AgNCO (#148), As at the N position (As_N), 1-in-12 replacement; PET-OMat-S (machine-learned potential); substitution energy E_sub: 1.80 eV